Calculated properties

| crystal | system | functional | remark | result |
|---|---|---|---|---|
| low-density a-InGaZnO4 (ρ = 4.75 g/cm³) | O atom (bonded to 1 In, 1 Ga and 1 Zn; 2.77 Å from the defect) at interstitial H (charge -1; as H on metal; nearest metals In at 1.7 Å, Ga at 2.8 Å, Ga at 3.5 Å and Zn at 3.7 Å) | HSE06 on r2SCAN geometries | such values missed their lab check; a learned potential made the glass; usually not the lowest form at this charge; the sign means little, as η is near 1 | nuclear quadrupole coupling constant C_Q of ¹⁷O 5.19 MHz |
| amorphous In-Ga-Zn oxide (In:Ga:Zn = 4:2:3) | O atom (bonded to 1 In, 1 Ga and 2 Zn; 3.53 Å from the defect) at an O vacancy (charge 0; the missing O was bonded to 2 In and 2 Ga; nearest metals Ga at 1.5 Å, Ga at 1.9 Å, In at 2.4 Å, In at 2.5 Å and Zn at 3.5 Å) | LAK on r2SCAN geometries | such values missed their lab check; a learned potential made the glass; it may ionize in a larger cell | nuclear quadrupole coupling constant C_Q of ¹⁷O -1.98 MHz |
| In-Ga-Zn oxide (amorphous, 2:1:1 metal atomic ratio) | O atom (bonded to 3 In and 1 Ga; 2.61 Å from the defect) at an O vacancy holding one H (charge +1; as H on metal; the missing O was bonded to 2 In, 1 Ga and 1 Zn; nearest metals In at 2.1 Å, Zn at 2.2 Å, In at 2.2 Å, Ga at 2.5 Å and Zn at 3.0 Å) | r2SCAN | such values missed their lab check; a learned potential made the glass; the sign means little, as η is near 1 | nuclear quadrupole coupling constant C_Q of ¹⁷O 1.10 MHz; ηQ 0.97 |